DFT results

a free-standing (112) film of 8 cation layers cut from tetragonal (P42/nmc) ZrO2, indexed on a 3.6 × 3.6 × 5.2 Å cell, with 1 × (3 O replaced by 2 N) on each face per 37 Å² cell by PBEsol on r²SCAN+rVV10 geometries (remark: not checked against measurements; the bare film is only metastable; it may have no barrier to the lower form; only metastable) => energy change from the bare film (per 3 O replaced by 2 N, taking up NH3 and giving off H2O, negative if favorable) 3.879 eV
free-standing (010) slab of polar orthorhombic (Pca21) Hf0.5Zr0.5O2 with 6 cation layers, polar axis along c, alternating Hf and Zr planes, 1 H2O adsorbed per 27 Å² surface cell on each side by r²SCAN+rVV10 (remark: this method missed its lab check; the bare film is only metastable) => energy change from the bare film (per H2O taken up, negative if favorable) -2.040 eV
unsupported (001) nanosheet comprising 6 cationic layers of antipolar Pbca-HfO2, hkl in the 10.0 × 5.2 × 5.0 Å cell setting, NH-for-O substitution at 2 per 52 Å² on each face by r²SCAN+rVV10 (remark: not checked against measurements; the bare film is only metastable) => energy change from the bare film (per O replaced by NH, taking up NH3 and giving off H2O, negative if favorable) 0.665 eV